Hf2Ti2VSe10, As substituting for Se (next to 1 Hf and 2 Ti) in a sheet, 5% As / GGA-PBEsol / thickness d from the bottommost to the topmost atom: 3.269 Å / ⟨d⟩ from the doped site to its 3 NNs: 2.579 Å / relative change in area per atom: -0.568 %